DFT results

* amorphous Ga-Zn oxide (Ga:Zn = 5:1), Ga atom (bonded to 4 O; 3.44 Å from the defect) at an O vacancy (charge +2; the missing O was bonded to 3 Ga; nearest metals Ga at 1.6 Å, Ga at 2.2 Å, Ga at 2.6 Å, Ga at 3.3 Å and Ga at 3.4 Å): HSE06 on r2SCAN geometries (remark: such values missed their lab check; a learned potential made the glass; includes a lasting rearrangement of the glass) quadrupole coupling C_Q of ⁷¹Ga 11.8 MHz
* amorphous In-Ga oxide (In:Ga = 1:5), Ga atom (bonded to 4 O at 1.84 to 1.90 Å) (the higher in coupling of 2 such), defect-free, quenched sample 5: r2SCAN with semicore states (remark: such values missed their lab check; a learned potential made the glass) quadrupole coupling C_Q of ⁷¹Ga -11.3 MHz
* amorphous Ga-Zn-O with Ga:Zn = 2:1, Ga atom (bonded to 4 O; 3.62 Å from the defect) at an O vacancy (charge 0; the missing O was bonded to 2 Ga and 1 Zn; nearest metals Ga at 1.5 Å, Ga at 1.7 Å, Zn at 2.6 Å, Zn at 3.2 Å and Ga at 3.6 Å): r²SCAN (remark: such values missed their lab check; a learned potential made the glass) quadrupole coupling C_Q of ⁷¹Ga -6.7 MHz, field-gradient asymmetry η 0.25
* amorphous Ga2O3, Ga atom (with a share of the trapped electrons; neighbours O at 1.81, 1.85, 1.87 and 1.94 Å; nearest metal Ga at 2.77 Å; 3.61 Å from the defect) at an O vacancy (charge 0; the missing O was bonded to 3 Ga; nearest metals Ga at 2.1 Å, Ga at 2.1 Å, Ga at 2.3 Å, Ga at 3.0 Å and Ga at 3.2 Å): HSE06 on r2SCAN geometries (remark: such values missed their lab check; a learned potential made the glass) quadrupole coupling C_Q of ⁷¹Ga 22.2 MHz, field-gradient asymmetry η 0.48
* a-InGaZnO (In:Ga:Zn = 2:3:1), Ga atom (bonded to 4 O at 1.82 to 1.90 Å), quenched, defect-free, sample ID 5: r2SCAN with semicore states (remark: such values missed their lab check; a learned potential made the glass) quadrupole coupling C_Q of ⁷¹Ga 17.6 MHz
* amorphous In-Ga oxide (In:Ga = 1:2), Ga atom (neighbours O at 1.81, 1.82, 1.84 and 1.92 Å; nearest metal Ga at 2.91 Å; 2.51 Å from the defect) at interstitial H (charge +1; as a hydroxyl; nearest metals Ga at 2.5 Å, In at 2.6 Å, Ga at 2.7 Å, Ga at 2.8 Å and In at 3.2 Å): LAK on r2SCAN geometries (remark: such values missed their lab check; a learned potential made the glass; the sign means little, as η is near 1) quadrupole coupling C_Q of ⁷¹Ga -22.8 MHz, field-gradient asymmetry η 0.96